{"formula": "TiSeS", "sg": "P-4m2", "xc": "DFT (r2SCAN)", "energy of formation [eV/atom]": -1.39}
{"formula": "Li2ReCl6", "sg": "P-31m", "xc": "rVV10", "remark": "not the ground state", "energy of formation [eV/atom]": -1.37}
{"formula": "TiVCu", "sg": "Cmmm", "xc": "hybrid DFT (HSE06)", "energy of formation [eV/atom]": 0.06}
{"formula": "Ba2Ca2ZnCu", "sg": "Amm2", "xc": "DFT (r2SCAN)", "energy of formation [eV/atom]": -0.09}